1. Cu(C5H8NO2)(H2O)4⁺ (aq), octahedral, doublet, ligand bound by 1 amine N and 1 carboxyl O; ligand, in any protonation state: L-prolinate: ωB97M-V/SMD//B3LYP-D4 with no outer waters energy of the highest occupied molecular orbital -9.736 eV, LUMO level (possibly a diffuse orbital) -0.409 eV, solvation energy ΔE_solv in implicit solvent -370.0 kJ mol⁻¹, μ about the COM 14.59 D
2. HCl-treated TiO2 anatase (001) (bare before treatment, 5.5 HCl/nm² adsorbed), 1.28 nm² surface cell: r2SCAN+rVV10 (remark: a rebuilt layer, which a real surface needn't reach; the starting surface has a lower form) broken back-bond count per simulation cell 3
3. Nb3Al (space group Pm-3n), free-standing 0.49 nm thick (111) film, 7 atomic layers, both faces Al-terminated: DFT-r2SCAN electronic density of states at the Fermi energy, N(EF) 0.922 states/(eV atom)
4. 4H-carborundum, S substituting for C adjacent to a C vacancy (S_C–V_C), 4H polytype, charge +1, spin 1/2, on the hexagonal site of C and the quasi-cubic site of C, about Cs symmetry, nucleus: Si with 2 C at 2.01 Å, 1 Si at 2.33 Å and 1 S at 2.44 Å, 2.66 Å from the atom with the most spin: PBEsol on HSE06 geometries (remark: the isotropic part lacks core polarization) isotropic ²⁹Si hyperfine parameter A_iso 23.8 MHz, A_dip(²⁹Si) (A∥ = A_iso + 2A_dip) -6.72 MHz